Simulation summary

With GFN1-xTB (tight binding), we obtain for α-Ga2O3 [R-3c] (+1% uniaxial strain along [0001]) an elastic strain energy of 0.575 meV/atom and a σ (uniaxial, tension positive) of 1.782 GPa.
Calculations on B-ditantalum pentoxide (biaxially strained by +1.5% in the (010) plane) with PET-MAD-S 1.6 (machine-learned potential) yield an elastic strain energy of 4.287 meV/atom and a mean in-plane stress (negative in compression) of 3.797 GPa.